DFT results

Cu6LaP2 (No. 123) was studied in r2SCAN, where its magnetization M equals 0.00 μB/atom.

Within vdW-DF3-opt2, zirconium phosphite (Zr(HPO3)2) (No. 164) is found to have a magnetization M of 0.00 μB/atom.

MoMgK4N4 (No. 23) was studied in PBEsol, where its magnetization M equals 0.00 μB/atom.

Within r2SCAN, germanium disulfide (GeS2) (No. 36) is found to have a magnetization M of 0.00 μB/atom.

Within PBEsol, MoNiP8 (P-31c) is found to have a magnetization M of 0.00 μB/atom.

lithium hexafluorogermanate (Li2GeF6) (No. 162) was studied in r²SCAN+D4, where its magnetization M equals 0.00 μB/atom.

Sn3AgZr5 (No. 193) was studied in r2SCAN, where its magnetization M equals 0.00 μB/atom.

Within r2SCAN, CuSrN (No. 131) is found to have a magnetization M of 0.00 μB/atom.